{"compound": "Na3Np2PuS6", "space_group": "C2/m", "method": "r2SCAN", "hole mass (at 2° from a) [m_e]": 0.89, "hole mass (along b) [m_e]": 2.4, "hole mass (at 2° from the normal to the ab plane) [m_e]": 17}
{"compound": "HgMgS4Sn", "space_group": "Imma, no. 74", "method": "r²SCAN + SOC", "r2SCAN gap with the coupling [eV]": 0.89}
{"compound": "C2InTeTi4", "space_group": "P-6m2, no. 187", "method": "r2SCAN", "mean interband ε2 from 800 to 2500 nm": 35}
{"compound": "CuO6TeTi", "space_group": "C2/c, no. 15", "method": "r2SCAN", "bulk modulus [GPa]": 90}